Calculations on Ag4Au (C2/m, no. 12) with r²SCAN yield a cell volume per atom of 17.3 Å³ per atom.
With r²SCAN, we obtain for La2Ru (P4_2/mnm, no. 136) a lanthanum 5d occupation number per atom of 2.0, a band center ε_5d − EF of occupied La states of -1.72 eV, a lanthanum 4f occupation number per atom of 0.2, a band center ε_4f − EF of occupied La states of -1.68 eV, a ruthenium 4d occupation number per atom of 7.5 and a band center ε_4d − EF of occupied Ru states of -1.97 eV.
Calculations on MgIr2Cu (C2/m, no. 12) with r²SCAN yield a CIELAB lightness of 81, a CIELAB a* of 3, a yellowness (b*) of -1 and a C* value in CIELAB color space of 3.
With r²SCAN, we obtain for La2TiRh4As3 (P-4m2, no. 115) a modulus of elasticity in shear of 50.0 GPa, a modulus of elasticity of 134 GPa, a Poisson's coefficient ν of 0.34, a density of 8.63 g/cm3, a bulk modulus (K) of 143 GPa and a universal anisotropy of 0.38.
Calculations on Sc2Ni2Bi (P4/mbm, no. 127) with r²SCAN yield an ε2^inter(3 eV) of 17 and an ε2^inter(5 eV) of 8.0.
With r2SCAN + spin-orbit coupling, we obtain for NaSr3SbO6 (R-3c, no. 167) a r2SCAN+SOC band gap of 3.81 eV.
Calculations on SiTe2 (I-42d, no. 122) with r2SCAN+rVV10 yield a modulus of elasticity in shear of 12.0 GPa, a modulus of elasticity of 30.0 GPa, a Poisson's coefficient ν of 0.26, a density of 4.73 g/cm3, a bulk modulus (K) of 19.5 GPa and a universal anisotropy of 5.1. Experimentally, SiTe2 (phase not stated) has a density of 4.39 g/cm³.
With r2SCAN+rVV10, we obtain for Hg(HF)2(AsF6)2 (P-1, no. 2) a m*h (8° off [111]) of 16 m₀ and a m*h (13° off [01−1]) of 24 m₀.